First-principles data

Calculations on a (010)-oriented GeSiO$_4$ surface (Cmmm) (9.2 Å film) with HSE06@PBE yield a calculated E$_g$ of 3.9 eV.

With GGA-PBE, we obtain for a (110)-oriented Al$_2$CuRu surface (P4/mmm) (6.4 Å film) a calculated E$_g$ of 0.0 eV.

Calculations on a slab cut parallel to the (001) plane of SrTe (about 13 Å thick) with HSE06@PBE yield a calculated E$_g$ of 2.7 eV.

With AM05, we obtain for NbTaLiNaS$_6$ (R3) a calculated E$_g$ of 1.2 eV.